First-principles data

At the r²SCAN level, a neutral Sc-on-In antisite in YSc3In2N6 (space group P2/m) (24-atom cell) shows a mean outward relaxation of the nearest neighbours around the defect of -0.046 Å and a maximum atomic displacement in the host lattice of 0.076 Å.
According to r2SCAN+D3(BJ), a neutral Ga vacancy in Mg2Ga2S5 (space group P-3m1) (36-atom cell) has a mean outward relaxation of the nearest neighbours around the defect of -0.366 Å and a maximum atomic displacement in the host lattice of 1.062 Å.
At the r²SCAN level, a neutral gold-on-zinc antisite (AuZn) in Au2NiZn (space group P4/mmm) (periodic cell with 32 atoms) shows a mean outward relaxation of the nearest neighbours around the defect of 0.044 Å and a maximum atomic displacement in the host lattice of 0.072 Å.
According to r²SCAN, a neutral niobium-on-scandium antisite (NbSc) in NbPd6Sc (space group P4/mmm) (periodic cell with 32 atoms) has a mean outward relaxation of the nearest neighbours around the defect of -0.031 Å and a maximum atomic displacement in the host lattice of 0.037 Å.
At the r2SCAN+D3(BJ) level, a neutral selenium vacancy (VSe) (site 5 of 9) in Hf4SSe9Ta (space group P1) (periodic cell with 30 atoms) shows a mean outward relaxation of the nearest neighbours around the defect of 0.325 Å and a maximum atomic displacement in the host lattice of 0.453 Å.
According to r²SCAN, a neutral palladium vacancy (VPd) (site 2 of 4) in Pd9TiY2 (space group P4/mmm) (periodic cell with 24 atoms) has a mean outward relaxation of the nearest neighbours around the defect of -0.015 Å and a maximum atomic displacement in the host lattice of 0.079 Å.
According to r²SCAN, a neutral indium vacancy (VIn) (site 2 of 4) in AlIn2N3 (space group P3m1) (periodic cell with 36 atoms) has a mean outward relaxation of the nearest neighbours around the defect of 0.147 Å and a maximum atomic displacement in the host lattice of 0.168 Å.
At the r²SCAN level, a neutral Al-on-Nb antisite in Nb2V3Al (space group R-3m) (24-atom cell) shows a mean outward relaxation of the nearest neighbours around the defect of 0.026 Å and a maximum atomic displacement in the host lattice of 0.063 Å.
At the HSE06 level, a neutral oxygen vacancy (VO) (next to 3 Si and 1 Zn) in GeO8Si2Zn2 (space group C2/m) (periodic cell with 39 atoms) shows a mean outward relaxation of the nearest neighbours around the defect of -0.125 Å and a maximum atomic displacement in the host lattice of 0.605 Å.
According to r²SCAN, a neutral indium vacancy (VIn) in As5Ga3In2 (space group Cm) (periodic cell with 30 atoms) has a mean outward relaxation of the nearest neighbours around the defect of -0.324 Å and a maximum atomic displacement in the host lattice of 0.396 Å.
At the r²SCAN level, a neutral Cd-on-Hg antisite (site 1 of 2) in CdHg2Zn3Te6 (space group Pm) (24-atom cell) shows a mean outward relaxation of the nearest neighbours around the defect of -0.007 Å and a maximum atomic displacement in the host lattice of 0.010 Å.
At the r2SCAN+D3(BJ) level, a neutral V-on-Te antisite in VPt2Se4Te2 (space group C2/m) (27-atom cell) shows a mean outward relaxation of the nearest neighbours around the defect of -0.316 Å and a maximum atomic displacement in the host lattice of 0.475 Å.
At the r²SCAN level, a neutral tungsten-on-tantalum antisite (WTa) (site 1 of 3) in Ta5W3 (space group P4/mmm) (periodic cell with 32 atoms) shows a mean outward relaxation of the nearest neighbours around the defect of -0.022 Å and a maximum atomic displacement in the host lattice of 0.022 Å.
At the r²SCAN level, a neutral Se vacancy (site 2 of 2) in Y2Se3 (space group C2/m) (30-atom cell) shows a mean outward relaxation of the nearest neighbours around the defect of 0.105 Å and a maximum atomic displacement in the host lattice of 0.153 Å.
At the r²SCAN level, a neutral zinc-on-iron antisite (ZnFe) in FeY4Zn3 (space group P4/mmm) (periodic cell with 32 atoms) shows a mean outward relaxation of the nearest neighbours around the defect of 0.031 Å and a maximum atomic displacement in the host lattice of 0.043 Å.
According to r²SCAN, a neutral niobium vacancy (VNb) in C3N3Nb2Zr4 (space group C2/m) (periodic cell with 36 atoms) has a mean outward relaxation of the nearest neighbours around the defect of 0.133 Å and a maximum atomic displacement in the host lattice of 0.185 Å.